DFT results

Formula & Space group & Case & Theory & Remark & Result \\
\hline
Co2 Ge4 Ti1 Zr2 & Cm & - & DFT (PBEsol) & - & volume 15.4 Å³ per atom \\
Cr1 Mn3 S6 & R$\bar{3}$ & zinc-for-manganese substitution (ZnMn) (site 2 of 2), sublattice concentration 1/9 & r2SCAN meta-GGA & - & lattice constant a 6.064 Å; lattice constant c 16.55 Å; mean distance from the doped site to its 6 nearest neighbours 2.519 Å; change in volume per atom -0.303 % \\
Ba1 In3 Mg1 & - & (100)-oriented slab, ca. 7 Å thick, outermost indium exchanged for thallium & r2SCAN meta-GGA & - & density of states within about 0.2 eV of the Fermi level 0.682 states/eV per atom \\
Ge2 V2 Zr1 & P4/mbm & - & PET-OMat-S (machine-learned potential) & - & elastic constant C44 82.28 GPa; highest zone-centre vibration of the computed cell 291.9 cm⁻¹; Poisson's ratio (Hill average) 0.279; longitudinal speed of sound in a polycrystal 5.893 km/s; transverse speed of sound in a polycrystal 3.265 km/s; elastic Debye temperature 429.7 K \\
Pb2 U1 & Cmmm & (100)-oriented surface, 4.5 Å slab & DFT (PBEsol) & - & net moment 0.54 μB per atom \\
Fe6 Mg1 P4 & P$\bar{6}$m2 & arsenic-for-phosphorus substitution (AsP) (6-fold site), sublattice concentration 1/12 & r2SCAN meta-GGA & - & density of states within about 0.4 eV of the Fermi level 0.874 states/eV per atom \\
HfTiMoSi6 & P2 & Ag substituting for Ti, 1 in 4 & r2SCAN+SOC & doubtful: it includes the strain energy of another functional's geometry & substitution energy 4.06 eV \\
Ca1 I1 N1 Sr1 & P$\bar{6}$m2 & sulfur-for-iodine substitution (SI) (next to 6 Ca), sublattice concentration 1/8 & r2SCAN meta-GGA & - & substitution energy 0.92 eV \\
O1 Pb2 Ti6 & P$\bar{3}$m1 & manganese-for-lead substitution (MnPb), sublattice concentration 1/6 & BLYP & - & density of states within about 0.4 eV of the Fermi level 1.103 states/eV per atom; spin polarisation near the Fermi level 4.69 %; net spin moment of the cell 2.898 μB; largest spin moment on one atom 2.793 μB \\
ZnMoF6 & C2/m & sheet, 1 layer & HSE06 hybrid DFT & - & electron affinity 5.47 eV \\
Ge1 Se1 Te1 & C2/m & nanosheet, 1 monolayer & DFT-LDA & - & density of states within about 0.2 eV of the Fermi level 0.370 states/eV per atom \\
Mg1 O2 Zn1 & P$\bar{4}$2$_{1}$m & neutral zinc-on-magnesium antisite defect (ZnMg) (site 2 of 2), 32-atom cell, μ$_{i}$ = μ$_{i}$(pure element) & HSE06 hybrid DFT & - & defect formation energy 2.25 eV \\